First-principles data

tetragonal Zr-Au-Al compound ZrAu6Al (space group P4/mmm)
functional: HSE06
E_f: -0.2 eV per atom